Q: What does r2SCAN+rVV10 give for a surface Cu atom (bonded to H and 9 Cu; level with the adsorbate-free surface's top heavy atom; one of 2 alike) beside reacted AlH3(NEtMe2) (split into C4H13AlN (on Cu) and H (on Cu)) on pristine Cu(111) (coverage = 1.14/nm2) (remark: other products may be lower)?
A: The bond distance R(Cu–H) is 1.76 angstrom, the smallest bonded Cu–Cu distance is 2.51 angstrom and the Cu-Cu bond length (max) is 2.55 angstrom.